First-principles data

Ca₅Cd₃ (P4/mmm) was studied in r²SCAN, where its DOS(EF) equals 0.76 per eV per atom.

LaHfNbO6 (P-31c) was studied in r²SCAN, where its nearest-neighbour Nb–O distance equals 1.99 angstrom, its nearest-neighbour Hf–O distance equals 2.08 angstrom and its nearest-neighbour La–O distance equals 2.46 angstrom.

Ag₃BrCl₃ (P2₁/m) was studied in r²SCAN+rVV10, where its formation enthalpy equals -0.58 eV per atom.

Within r²SCAN, BaYCuSeS2 (Cmcm) is found to have a mean Bader atomic volume of barium of 26.7 Å3, a mean Bader atomic volume of yttrium of 14.5 Å3, a mean Bader atomic volume of copper of 13.8 Å3, a mean Bader atomic volume of selenium of 30.5 Å3 and a mean Bader atomic volume of sulfur of 30.8 Å3.

Cu₁₅ZnAl₄ (P4/mmm) was studied in r²SCAN, where its elastic tensor component C11 equals 174 GPa, its elastic tensor component C12 equals 135 GPa, its elastic tensor component C13 equals 142 GPa, its elastic tensor component C33 equals 171 GPa, its elastic tensor component C44 equals 99.3 GPa and its elastic tensor component C66 equals 92.6 GPa.

Within r²SCAN, Y₄MgIr (F4̄3m) is found to have an interband imaginary permittivity ε″ at 3 eV of 9.5 and an interband imaginary permittivity ε″ at 5 eV of 5.0.

Within r²SCAN, BaZnGa (P6̄m2) is found to have a Ba local moment of 0.03 μ_B and a Ga local moment of 0.05 μ_B.

Mn₃PdS₆ (R3̄) was studied in r²SCAN, where its formation enthalpy equals -0.73 eV per atom.